Simulation summary

According to r²SCAN+rVV10, 2H-LiTaS2 in P63/mmc has a volume of 15.6 Å³ per atom.

At the r2SCAN level, ScInO$_{2}$ in R$\bar{3}$m, #166 shows a volume of 14.3 Å³ per atom.